{"compound": "N on O's site in amorphous InGaZnO4", "system": "at an O site originally bonded to Ga at 1.83 Å, In at 2.11 Å, In at 2.18 Å, In at 2.27 Å", "method": "r²SCAN", "remark": "a learned potential made the glass; not checked against measurements, and a related check on crystals missed; a single hole may be bound too weakly; one site in one model", "transition level below conduction band (+1/0) [eV]": 0.59, "transition level below conduction band (0/-1) [eV]": 0.84, "transition level above valence band (+1/0) [eV]": 0.77, "transition level above valence band (0/-1) [eV]": 0.52}